First-principles data

[r²SCAN] Ti2AlC/InAlP2(001) stack: interface energy per unit area = -0.25 J/m²
[r²SCAN] YGa6/Ge(001) stack: interface energy per unit area = 0.28 J/m²
[r²SCAN] YSi on Si(001), with segregated Cl: interface energy per unit area = 0.51 J/m²
[r²SCAN] Ru2Si/GaN(10-10) stack: interface energy per unit area = 1.87 J/m²
[r²SCAN] ZrAl3/GaN(0001) stack: interface energy per unit area = 0.01 J/m²
[r²SCAN] CaSi/Si(110) stack, with Be segregation: interface energy per unit area = 0.68 J/m²
[r²SCAN] TiNi/ZnTe(110) stack: interface energy per unit area = 0.65 J/m²
[r²SCAN] NbS/6H-SiC(000-1) stack: interface energy per unit area = 1.53 J/m²